Q: What does r²SCAN+rVV10 give for MgGa2O4 (001) (spinel structure) with a Ni (111) overlayer (remark: this method failed a lab check: a work of adhesion's change between two substrates)?
A: The work of separation is 1.19 J/m², the work of adhesion (at most twice the metal's surface energy) is 1.19 J/m² and the contact angle is 121 degrees.